Computed values

DFT (PBEsol) gives MgZn₂O₃ (magnesium zinc oxide) in P3m1 (+1.5% biaxial strain in the (0001) plane) an E_strained − E_unstrained of 3.214 meV per atom and a direction-averaged in-plane stress σip (positive for tension) of 2.940 GPa.
PET-OMat-S (machine-learned potential) predicts that Sn2CGe in P3m1 (remark: without LO-TO splitting) has a highest optical phonon frequency at Γ of 525 cm⁻¹.
DFT (PBE) gives InGa₂AlAs₄ (indium gallium aluminum arsenide) in Cm (+1.5% uniaxial strain along [001]) a me* of 0.04 m0.
PET-OMat-S+D3(BJ) (machine-learned potential) gives YScInN₃ (yttrium scandium indium nitride) in Imm2 (remark: without LO-TO splitting) a highest optical phonon frequency at Γ of 538 cm⁻¹.
DFT-LDA predicts that Cr in Im-3m (remark: doubtful) has a D(E) averaged from about 0.2 eV below to about 0.2 eV above EF of 0.686 states/eV per atom and a mean carrier speed at the Fermi energy of 5.575 10⁵ m/s.
DFT (PBEsol) gives MnFe2Pd3 in P4/mmm (+4.5% shear strain between [001] and [100]) a magnetic moment of 1.84 μB/atom.
r2SCAN meta-GGA predicts that ZrMo₅N₆ (zirconium molybdenum nitride) in C2/m (+1.6% biaxial strain in the (001) plane) has a longest N–X distance (X = first-shell neighbor) of 2.297 Å and a strain component in the direction normal to (001) of -0.889 %.
HSE03 predicts that a sheet of PbSe has a calculated min. direct gap of 1.539 eV.
DFT (PBEsol) gives hexagonal FeGe a magnetic moment of 0.62 μB/atom. When FeGe (B20, P213) is measured, the saturation moment per atom is 0.5 μB (bulk, field-saturated helimagnet).
DFT-LDA predicts that Ti₃AgS₃ (titanium silver sulfide) in P6₃/mmc has a calculated band gap of 0.00 eV.
DFT (PBEsol) predicts that Sr2ZrRuO6 in I4/m (+1.5% uniaxial strain along [100]) has a D(E) averaged from about 0.2 eV below to about 0.2 eV above EF of 0.273 states/eV per atom, a spin polarisation of the electronic states near the Fermi level of -94.98 % and a largest local spin magnetic moment μ_spin of 1.395 μB.
WC gives a sheet of Sb2SeTe2 (+4.8% biaxial strain in its plane) a lowest zone-centre optic mode frequency (negative when imaginary) of 46.07 cm⁻¹.